S-doped 3C-SiC (F-43m) with 6.25% of the Si sites substituted (3.0×10²¹ cm⁻³) (periodic impurity array (q = 0), undoped r2SCAN latt. params., site sym. 3m, w/o SOC) was studied in LAK on r2SCAN geometries (remark: not checked against measurements), where its theoretical host bandgap before doping equals 2.134 eV.
hexagonal MoS₂ (2H, P63/mmc) with 12.5% Ti occupancy of the Mo site (2.3×10²¹ Ti atoms/cm³) (bulk layered compound, periodic impurities in the neutral charge state, lattice vectors from r2SCAN+rVV10 before doping, SOC off) was studied in LAK on r2SCAN+rVV10 geometries (remark: not checked against measurements), where its theoretical host bandgap before doping equals 1.080 eV.
bulk CdTe (F-43m) in which 6.25% of the cadmium sites are occupied by aluminum (impurity density 9.0×10²⁰ cm⁻³) (non-SOC calculation, ordered array of charge-neutral dopants, undoped r2SCAN+rVV10 cell parameters) was studied in TASK on r2SCAN geometries (remark: not checked against measurements), where its theoretical host bandgap before doping equals 1.981 eV.
rutile GeO₂ (P42/mnm) containing 1.5×10²¹ cm⁻³ substitutional W on Ge sites (4.17% site fraction) (neutral dopant superlattice, lattice fixed at the undoped r2SCAN value, D_2h site, without SOC) was studied in HSE06 on r2SCAN geometries (remark: not checked against measurements), where its theoretical host bandgap before doping equals 3.720 eV.
GaAs (F-43m) with Zr on 6.25% of the Ga sites (1.4×10²¹ cm⁻³) (periodic array of neutral dopants, at the undoped r2SCAN lattice, no spin-orbit coupling) was studied in HSE06 on r2SCAN geometries (remark: not checked against measurements), where its theoretical host bandgap before doping equals 1.300 eV and its theoretical change in the gap between the host-like VBM and CBM on doping equals 0.343 eV.
Within LAK on r2SCAN geometries, Zn2SnO4 (P4122) with Si on 12.5% of the Sn sites (1.5×10²¹ cm⁻³) (periodic array of neutral dopants, at the undoped r2SCAN lattice, no spin-orbit coupling) (remark: not checked against measurements) is found to have a theoretical host bandgap before doping of 2.263 eV.
Within HSE06 on r2SCAN+rVV10 geometries, hexagonal MoTe₂ (2H, P63/mmc) with 12.5% Re occupancy of the Mo site (1.6×10²¹ Re atoms/cm³) (bulk layered host, neutral dopants in periodic supercell geometry, lattice held at undoped r2SCAN+rVV10 values, site sym. mm2, w/o SOC) (remark: not checked against measurements) is found to have a theoretical host bandgap before doping of 1.181 eV.
γ-InSe (R3m) with Sn on 6.25% of the In sites (1.1×10²¹ cm⁻³) (bulk layered crystal, periodic array of neutral dopants, site beside 3 Se and 1 In (in its layer's upper half, along z), at the undoped r2SCAN+rVV10 lattice, site symmetry 3m, no spin-orbit coupling) was studied in HSE06 on r2SCAN+rVV10 geometries (remark: not checked against measurements), where its theoretical host bandgap before doping equals 1.119 eV.
Within HSE06 on r2SCAN geometries, ZnO (P63mc) with Ti on 6.25% of the Zn sites (2.6×10²¹ cm⁻³) (periodic array of neutral dopants, at the undoped r2SCAN lattice, site symmetry m, no spin-orbit coupling) (remark: not checked against measurements) is found to have a theoretical host bandgap before doping of 2.514 eV.
2H-WSe2 (P63/mmc) with P on 1% of the Se sites (3.2×10²⁰ cm⁻³) (bulk layered crystal, periodic array of neutral dopants, at the undoped r2SCAN+rVV10 lattice, no spin-orbit coupling) was studied in TASK on r2SCAN+rVV10 geometries (remark: not checked against measurements), where its theoretical host bandgap before doping equals 1.395 eV.
MgZnO₂:Hf (space group Pmc2₁) with Hf substituting 6.25% of Zn, [Hf_Zn] = 1.3×10²¹ cm⁻³ (ordered alloy supercell, periodic charge-neutral doping, pristine r2SCAN lattice constants, SOC not included) was studied in HSE06 on r2SCAN geometries (remark: not checked against measurements), where its theoretical host bandgap before doping equals 3.844 eV and its theoretical E_g between filled and empty bands (doped supercell, sampled k-points) equals 1.192 eV.
bismuth-doped Si₃Ge (P-4m2) containing 3.8×10²⁰ cm⁻³ of substitutional Bi_Ge (3.12% of that sublattice) (ordered alloy supercell, periodic charge-neutral doping, pristine r2SCAN lattice constants, SOC not included) was studied in TASK on r2SCAN geometries (remark: not checked against measurements), where its theoretical host bandgap before doping equals 0.757 eV.
bulk SiGe (F-43m) in which 3.12% of the germanium sites are occupied by oxygen (impurity density 7.3×10²⁰ cm⁻³) (ordered alloy, periodic array of neutral dopants, at the undoped r2SCAN lattice, site symmetry mm2, no spin-orbit coupling) was studied in LAK on r2SCAN geometries (remark: not checked against measurements), where its theoretical host bandgap before doping equals 1.112 eV.
Within HSE06 on r2SCAN geometries, Mg-doped 3C-SiC (F-43m) with 3.12% of the C sites substituted (1.5×10²¹ cm⁻³) (periodic impurity array (q = 0), undoped r2SCAN latt. params., site sym. 3m, w/o SOC) (remark: not checked against measurements) is found to have a theoretical host bandgap before doping of 2.223 eV.
Within r²SCAN, bulk CdTe (F-43m) in which 3.12% of the tellurium sites are occupied by phosphorus (impurity density 4.5×10²⁰ cm⁻³) (non-SOC calculation, ordered array of charge-neutral dopants, undoped r2SCAN+rVV10 cell parameters) (remark: not checked against measurements) is found to have a theoretical host bandgap before doping of 1.208 eV.
R3m-phase InGaZnO₄ doped on the Ga site at Mn/(Mn + Ga) = 11.1 at.% (1.4×10²¹ Mn atoms/cm³) (Ga/Zn layer-ordered crystal, periodic neutral dopants, pristine r2SCAN cell, no SOC) was studied in LAK on r2SCAN geometries (remark: not checked against measurements), where its theoretical host bandgap before doping equals 1.981 eV and its theoretical E_g between filled and empty bands (doped supercell, sampled k-points) equals 1.912 eV.
2H-WSe₂ (P63/mmc) with a substitutional Br_Se density of 6.7×10²⁰ cm⁻³ (2.08% of the Se sublattice) (bulk layered compound, periodic impurities in the neutral charge state, lattice vectors from r2SCAN+rVV10 before doping, SOC off) was studied in HSE06 on r2SCAN+rVV10 geometries (remark: not checked against measurements), where its theoretical host bandgap before doping equals 1.497 eV.
Within r²SCAN, P-4m2 InAlP₂ doped with 1.4×10²¹ cm⁻³ C (12.5% of the In sites) (ordered alloy, charge-neutral dopants repeated periodically, cell at the pristine-host r2SCAN lattice, dopant site symmetry m (Cs), spin-orbit omitted) (remark: not checked against measurements) is found to have a theoretical host bandgap before doping of 1.920 eV.
Within TASK on r2SCAN+rVV10 geometries, hexagonal WS₂ (2H, P63/mmc) with 6.25% Se occupancy of the S site (2.3×10²¹ Se atoms/cm³) (bulk layered compound, periodic impurities in the neutral charge state, lattice vectors from r2SCAN+rVV10 before doping, SOC off) (remark: not checked against measurements) is found to have a theoretical host bandgap before doping of 1.374 eV and a theoretical E_g between filled and empty bands (doped supercell, sampled k-points) of 1.329 eV.